clean Si(001)-2×1, reaction SiHCl3(g) → SiHCl2* + Cl* (dissociative adsorption; the two halves go to the two atoms of one dimer) at whichever two nearby dimer atoms give the lowest path (bare Si and bare Si), 2.36 nm² cell | RPBE//r2SCAN+rVV10 (remark: not checked against measurements) | adsorption energy before reaction, E(adsorbed) − E(separated) 0.16 eV | reaction energy relative to the separated reactants -1.52 eV
low-cristobalite SiO2(101) surface with 4.9 F per 100 Å², etch step (*O)2SiF2 + CF4(g) → (*O)SiF3 + *OCF3 (CF4 breaking the Si-O back bond; once the site has reacted with 1 HF), 1.63 nm² cell | HSE06-D3(BJ)//r2SCAN+rVV10 with a CCSD(T) cluster correction (remark: not checked against measurements) | E_ads = E(surface + reactant) − E(surface) − E(reactant) -0.16 eV | reaction energy from separated reactants to product 0.64 eV